According to PBEsol on HSE06 geometries, Cu(Si) in 3C-CSi (3C polytype, charge -1, spin 1, about C3v symmetry, nucleus: C with 3 Si at 1.84 to 1.86 Å and 1 Cu at 2.02 Å, 2.02 Å from the atom with the most spin, mean of 3 alike) has a carbon-13 contact hyperfine coupling of 20.1 MHz, a dipolar ¹³C hyperfine coupling constant T (A∥ = a_iso + 2T) of 12.4 MHz and a Voronoi spin population of the atom of 0.285 electrons. According to HSE06, Pd(C) in cubic diamond (C) (charge +1, spin 1/2, about C3v symmetry, nucleus: C with 4 C at 1.52 to 1.54 Å, 3.64 Å from the atom with the most spin, mean of 3 alike) has a carbon-13 contact hyperfine coupling of 8.73 MHz, a dipolar ¹³C hyperfine coupling constant T (A∥ = a_iso + 2T) of 1.43 MHz, a Voronoi spin population of the atom of 0.009 electrons, an atomic s spin population ρs (PAW sphere) of 0.001 electrons and an atomic p spin population ρp (PAW sphere) of 0.006 electrons.